Calculated properties

AgCu<sub>2</sub>PSe<sub>4</sub> (I-42m, no. 121), Cu self-interstitial (Cu<sub>i</sub>) / r2SCAN with HSE06 band edges (remark: further charges may be stable) / ε(+/-) − E<sub>v</sub>: 1.03 eV / E<sub>c</sub> − ε(+/-): 0.22 eV
BeZnSi2P4 (I-4), Si on Be's site, in the growth that favours it most / r2SCAN with HSE06 band edges (remark: further charges may be stable) / charge-state +2 formation energy (E<sub>F</sub> at the VB maximum): -1.41 eV / charge-state +1 formation energy (E<sub>F</sub> at the VB maximum): -0.01 eV
BaSi<sub>6</sub>ON<sub>8</sub> (Imm2, no. 44), N-on-Si antisite (NSi), 8e (0.2, 0.34, 0.97) / HSE06 (remark: further charges may be stable) / ε(2-/3-) − E<sub>v</sub>: 3.93 eV / E<sub>c</sub> − ε(2-/3-): 1.70 eV
Cs<sub>3</sub>HgCl<sub>5</sub> (Pnma, no. 62), (011) slab, terminated by Cl over Cl and Cs / r2SCAN+rVV10 / energy of filled surface states above the top of the valence band: 0.48 eV / tensile surface stress τ averaged over in-plane directions: -0.1 N/m